Calculated properties

formula  symmetry  case  functional  remark  result
amorphous In-Zn-O with In:Zn = 1:5  -  In atom (bonded to 5 O; 2.90 Å from the defect) at interstitial H (charge +1; as a hydroxyl; nearest metals Zn at 2.3 Å, Zn at 2.3 Å, Zn at 2.6 Å, Zn at 2.6 Å and Zn at 2.7 Å)  HSE06 on r2SCAN geometries  such values missed their lab check, which had only other elements; a learned potential made the glass  ¹¹⁵In quadrupole coupling C_Q (eQV_zz/h) 201 MHz
amorphous In-Ga oxide (In:Ga = 1:5)  -  O atom (bonded to 3 Ga; 3.39 Å from the defect) at interstitial H (charge +1; as a hydroxyl; nearest metals Ga at 2.3 Å, Ga at 2.5 Å, In at 2.8 Å, Ga at 2.8 Å and In at 3.3 Å)  LAK on r2SCAN geometries  such values missed their lab check; a learned potential made the glass; includes a lasting rearrangement of the glass  C_Q (e²qQ/h) of ¹⁷O 3.73 MHz
the reaction chd* → cyclo[CH2CHCHCHCHCH]* + H* on Mo(110) precovered with 8.0 Cl per nm²  -  1.12 nm² cell, chd: 1,3-cyclohexadiene  rev-vdW-DF2  this method missed its lab check on clean surfaces' barriers; the barrier may be too low, as DFT didn't follow the whole path  transition-state energy relative to the adsorbed reactant 1.22 eV; transition-state energy relative to the gas-phase reactant 0.83 eV
hydroxylated wurtzite ZnO(10-10), with 3.0 terminal OH, 3.0 bridging OH and 3.0 H2O per nm²  -  etch step *Zn + *OH + HF(g) + HF(g) → *Zn-F + HF(g) + H2O(g) (HF turning OH into H2O, with a second HF as the proton's relay), 1.34 nm² surface cell  rev-vdW-DF2//r2SCAN+rVV10  not checked against measurements; a barrierless path may exist; a higher saddle may lie on the way; the saddle covers only a later part of the step; the saddle covers only part of the step  reverse barrier from the adsorbed products 0.25 eV
Ge monovacancy near the interface between HfO₂ and Ge(001)  -  interface 1: upper (001) face of Ge next to HfO₂, distance into Ge: 7.5 Å, site coordination: 4 Ge  DFT-r2SCAN  one site in one model; not converged with the cell's size; the same calculation in HSE06 missed its lab check  (-1/-2) charge transition level above the Ge VBM 0.05 eV
surface reaction in which adsorbed Ir(hfac) on Ir(100) yields Ir(CF₃C(O)CC(CF₃)O)* and H*  -  hfac: hexafluoroacetylacetonate  RPBE//rev-vdW-DF2  this method puts whole depositions too far uphill  reaction energy E_rxn, non-interacting separate adsorbates -0.43 eV
the reaction SiF2N(CH3)2* → SiFN(CH3)2* + F* on Si/Ti-terminated C54-TiSi2(131) (axes a < b < c)  -  -  harmonic transition-state theory on optB88-vdW//rev-vdW-DF2  the same calculation in rev-vdW-DF2 missed its lab check on barriers  log10 of the rate constant of the forward reaction in s⁻¹ at 200 °C 12.3; log10 of the rate constant of the forward reaction in s⁻¹ at 300 °C 12.4; log10 of the rate constant of the forward reaction in s⁻¹ at 400 °C 12.5; log10(k_rev/s⁻¹) at 300 °C, per site at unit coverages 7.9
aqueous conversion of [MoO2(C6H4O2)(C6H5O2)(H2O)]⁻ (distorted octahedral, singlet, ligand bound by 3 phenolic O, protonated at phenolic O) to [MoO2(C6H4O2)(C6H5O2)]⁻ (trigonal bipyramidal, singlet, ligand bound by 3 phenolic O, protonated at phenolic O)  -  balanced by liquid water; ligand, in any protonation state: catecholate  ωB97M-V/SMD//B3LYP-D4 with no outer waters  not checked against measurements  standard Gibbs energy change at 25 °C -3.1 kJ mol⁻¹
one Cl atom replacing one O atom in a-Ga₂O₃  -  at an O site with original Ga–O bond lengths of 1.83, 1.91 and 1.92 Å  DFT-r2SCAN  a learned potential made the glass; not checked against measurements; one site in one model; may include the glass's own relaxation  Fermi level, counted upwards from the conduction band minimum, at which the ion takes two electrons and parts into a neutral O vacancy and a distant ion (charge +1) 0.04 eV
initially bare Rh(111), after adsorbing 16.1 O per nm²  -  0.75 nm² cell  r2SCAN+rVV10  r2SCAN+rVV10's magnetism here may be an artefact  average Bader charge, before surface modification, on surface Rh atoms that receive 3 added O -0.05 e; avg. Bader partial charge, surface Rh carrying 3 added O, after modification 0.74 e; ⟨d(Rh–Rh)⟩ of the intact back bonds before modification for surface Rh bonded to 3 of the added O atoms 2.668 Å; mean bond distance from surface Rh carrying 3 added O to its back-bonded Rh neighbours, intact bonds, after modification 2.709 Å
hydroxylated anatase TiO2(001), with 4.7 terminal OH per nm²  -  recoil ejection of H from the surface, 5.955 eV primary knock-on atom H in the topmost position, 1 H–O bond to the slab, directed along the normal toward vacuum, 1.28 nm² cell, 0 K, one simulation  r2SCAN molecular dynamics  -  perpendicular kinetic energy E⊥ of H at 1.71 fs 3.76 eV; perpendicular kinetic energy E⊥ of H at 4.1 fs 1.38 eV; perpendicular kinetic energy E⊥ of H at 8.46 fs 0.41 eV; perpendicular kinetic energy E⊥ of H at 15.19 fs 0.21 eV
the aqueous cleavage of the Ge-O bond of Ge(OH)F2-OSiH3 (a cluster model of SiGe's oxide) by HF  -  3 further explicit waters, etchant at 1 mol/L, associative path  r2SCAN-D4/SMD//B3LYP-D4  this method missed its lab check; the change with temperature is unreliable; another path, with a much lower barrier, may be taken instead  log10 of the reaction rate per bond in 1/s from the Eyring equation at 80 °C with 1 M etchant 6.9
CO adsorbate on D0₂₃-type ZrAl₃(110), Al termination  -  -  optB88-vdW//rev-vdW-DF2  the same calculation in rev-vdW-DF2 missed its lab check  energy of adsorption (negative = exothermic) -1.03 eV; ΔEf (vs. CH₄(g), H₂O(g), H₂(g)) 1.60 eV
amorphous In-Ga oxide (In:Ga = 1:2)  -  O atom (bonded to 3 Ga; to 1 In and 3 Ga without the defect; 2.57 Å from the defect) at interstitial H (charge -1; as H on metal; nearest metals Ga at 1.6 Å, In at 2.1 Å, Ga at 2.8 Å, Ga at 2.8 Å and Ga at 2.8 Å)  LAK on r2SCAN geometries  such values missed their lab check; a learned potential made the glass; usually not the lowest form at this charge  C_Q (e²qQ/h) of ¹⁷O 3.81 MHz
HBr-treated MoO₃(010) (alpha phase, bare before treatment, 3.1 molecules adsorbed per nm²)  -  1.29 nm² surface cell  r2SCAN+rVV10  a rebuilt layer, which a real surface needn't reach; the slab may be too thin  mean q_Bader of added Br (bound to 1 Mo, at least one of them > 0.6 Å above the Br) -0.43 e; mean Br–Mo bond distance for added Br coordinated to 1 Mo and lying more than 0.6 Å below at least one of them 2.538 Å
amorphous InGaZnO_x (In/Ga/Zn molar ratio 10/1/1)  -  In atom (bonded to 6 O; 3.90 Å from the defect) at an O vacancy (charge 0; the missing O was bonded to 4 In; nearest metals In at 1.4 Å, In at 2.1 Å, In at 2.2 Å, In at 2.5 Å and In at 3.8 Å)  HSE06 on r2SCAN geometries  such values missed their lab check, which had only other elements; a learned potential made the glass; it may ionize in a larger cell  ¹¹⁵In quadrupole coupling C_Q (eQV_zz/h) -202 MHz
amorphous InGaZnO_x (In/Ga/Zn molar ratio 1/2/1)  -  O atom (bonded to 1 In and 2 Ga at 1.86 to 2.08 Å), pristine structure from quench run 6  DFT-r2SCAN  such values missed their lab check; a learned potential made the glass  C_Q (e²qQ/h) of ¹⁷O 4.73 MHz; quadrupolar asymmetry parameter ηQ 0.07
SiO₂(101) (α-cristobalite, 4.9 single silanols/nm²)  -  band of the O-H stretch of hydrogen-bonded OH bonded to Si (the higher in wavenumber of 2 such; one mode per cell) at the reacting site after the step O-SiMe3* + SiH2(NEt2)2 → O-SiH2(NEt2)* + SiMe3(NEt2) (earlier: SiMe3(NMe2) binds at O-H and loses NMe2 as HNMe2), cell area 1.6 nm²  rev-vdW-DF2  the product may have lower forms  average length of the stretching bonds 0.990 Å
C-type Dy₂O₃  -  Ru incorporated on the Dy sublattice, at the 8a Wyckoff position with 6 O nearest neighbours, average distance 2.28 Å  G0W0@r2SCAN + r2SCAN relaxation energies  less sure for a partly filled d or f shell; the host's gap may be too narrow; not converged with the cell's size; not checked against measurements  ε(0/-1) − Ev 4.11 eV
the gas-phase abstraction Sn(CH3)4 + O → Sn(CH2)(CH3)3 + OH  -  -  PW6B95-D3(BJ)//ωB97X-D3(BJ)  -  ΔrH(298 K) 1.3 kJ mol⁻¹
amorphous InGaZnO_x (In/Ga/Zn molar ratio 1/4/1)  -  O atom (of a hydroxyl; neighbours In at 2.11 Å (which has 5 O), In at 2.17 Å (5 O); H at 0.974 Å; 0.97 Å from the defect) at interstitial H (charge -1; as a hydroxyl; nearest metals Ga at 2.5 Å, In at 2.7 Å, In at 2.8 Å, In at 3.2 Å and Ga at 3.2 Å)  LAK ΔSCF on r2SCAN geometries  a learned potential made the glass; metals trap two of the electrons, and in HSE06 such forms are almost never as stable as charge +1; without the cell's charged background, about 0.2 eV higher per unit of positive charge  O 1s core-level shift (CLS) from the mean O binding energy in the pristine film 0.75 eV
β-Si3N4  P63/m  Al on Si's site next to C on Si's site, net spin 2 μB at charge +1 and 1 μB at charge 0  HISS  the same atoms are lower as another defect  configuration-coordinate difference ΔQ between the q = +1 and q = 0 equilibrium geometries 1.63 amu^½ Å; largest atom displacement on changing charge state, +1/0 0.33 Å
HfZrO4  Pc  F on O's site next to Ta on Hf's site, polar orthorhombic phase, Hf and Zr in alternate (001) planes, charge -2, on the O site with 2 Hf at 2.13 to 2.25 Å and 2 Zr at 2.13 to 2.26 Å  DFT-r2SCAN  such values missed their lab check  O 1s binding energy shift from the defect-free crystal in the initial-state approximation, for one atom 5.7 Å from the defect centre (lower value of 2 site types at this distance) -0.59 eV; initial-state O 1s core-level binding energy shift relative to the pristine crystal for an atom 5.7 Å from the defect center (higher value of 2 inequivalent site types at that distance) -0.39 eV; O 1s binding energy shift relative to defect-free bulk in the initial-state approximation (single atom 5.9 Å from the defect centre) -0.45 eV
PtAl₂  Fm3̄m, no. 225  fluorite structure, [111] tension superimposed on a constant hydrostatic tension of 2 GPa, other stress components relaxed, stress and strain relative to the hydrostatic state  DFT-r2SCAN  past the first instability in r2SCAN  lateral strain in the [11̄0] direction at 17.5% elongation -5.8 %; lateral strain in the [11̄0] direction at 20% elongation -6.5 %; lateral strain in the [11̄0] direction at 22.5% elongation -7.2 %; lateral strain in the [11̄0] direction at 25% elongation -7.6 %; lateral strain in the [11̄0] direction at 27.5% elongation -8.0 %; lateral strain in the [11̄0] direction at 30% elongation -8.2 %
ordered In₀.₂₅Al₀.₇₅As  P4̄3m, no. 215  K incorporated on the Al sublattice, ordered phase of the alloy  r2SCAN with HSE06 band edges + a polaron self-interaction correction  -  ε(-1/-2) − Ev 1.23 eV; Ec − ε(-1/-2) 0.92 eV
hydroxylated monoclinic HfO2(001), with 7.6 bridging OH per nm²  -  F atom (bonded to Si, and to Hf of the surface) of intact adsorbed SiF4, coverage 0.95 per nm²  r2SCAN ΔSCF on r2SCAN+rVV10 geometries  its lab check passed, but had no case like this  F 1s core ionization energy (relative to the vacuum level of the surface with no adsorbate, calibrated using one experimental peak) 690.69 eV
α-quartz GeO₂  P3₁21, no. 152  P incorporated on the Ge sublattice, total spin moment of 1 μB in the 0 charge state and 0 μB in the -1 charge state  HISS + one-dimensional multiphonon theory with HSE06 coupling  one charge is never the lowest (negative U); near or past the s-wave limit, so it only shows fast capture; such values missed their lab check badly, and real capture can be far faster  σn (direct multiphonon, 300 K, q = 0) 5.9e-14 cm²
gaseous NbF5(NHMe2)  -  name: (dimethylamine)pentafluoroniobium  G0W0@ωB97X-D3(BJ)//ωB97X-D3(BJ)  not checked against measurements  binding energy of occupied level 19 counted down from the HOMO, degenerate levels counted once 30.0 eV; binding energy of occupied level 20 counted down from the HOMO, degenerate levels counted once 35.2 eV; binding energy of occupied level 21 counted down from the HOMO, degenerate levels counted once 36.1 eV
a-As₂Se₃  -  one CO molecule, bottleneck of one cell, d(center–nearest atom) = 2.27 Å in the unperturbed host, guest–host d_min = 2.84 Å for C···As  rev-vdW-DF2 on r2SCAN+rVV10 geometries  not checked against measurements; a learned potential made the glass; one of the path's saddles is unconfirmed, so the barrier may be too low; a lower path may be missing  permeation energy barrier ΔE_perm (top of the easiest pathway through the glass, with the free gas as zero) 0.52 eV; diffusion barrier (highest point on the lowest-barrier path through the glass, relative to the lowest-energy site) 0.76 eV
H-terminated Ge(110)  -  reaction GeH3SiH3(g) + H* → GeH3* + SiH4(g) (exchange with a surface group; the molecule's Ge atom gives one of its own H atoms to the leaving group, and takes the surface's) at a surface Ge atom, 1.36 nm² surface cell  transition-state theory on ωB97M-V//r2SCAN+rVV10  not checked against measurements  decadic logarithm of the rate per available site in 1/s, from the gas phase over the barrier, at 1 Torr and 300 °C -8.6; decadic logarithm of the rate per available site in 1/s, from the gas phase over the barrier, at 1 Torr and 400 °C -6.9; decadic logarithm of the rate per available site in 1/s, from the gas phase over the barrier, at 1 Torr and 500 °C -5.6; common logarithm of the rate constant in s⁻¹ for the adsorbed reactant to cross the barrier at 300 °C -0.4; common logarithm of the rate constant in s⁻¹ for the adsorbed reactant to cross the barrier at 400 °C 1.5; common logarithm of the rate constant in s⁻¹ for the adsorbed reactant to cross the barrier at 500 °C 3.0
3C-SiC  F-43m  B on C's site next to P on Si's site, 3C polytype, charge +1, spin 1/2, about Cs symmetry, nucleus: Si with 3 C at 1.89 Å and 1 B at 1.95 Å, 1.95 Å from the atom with the most spin  r2SCAN on HSE06 geometries  probably depends on the cell's size; the isotropic part lacks core polarization  isotropic hyperfine constant a(²⁹Si) 18.5 MHz; ²⁹Si anisotropic HFCC A_aniso (A∥ = A_iso + 2A_aniso) 0.63 MHz
reaction CCHCHCHC* → CHCHCHC* + C* on Ru/Si-terminated CsCl-type RuSi(110) precovered with 14.4 Si per nm²  -  surface cell area 0.97 nm²  rev-vdW-DF2  not checked against measurements; the surface itself rearranges  reaction energy E_rxn, non-interacting separate adsorbates 0.77 eV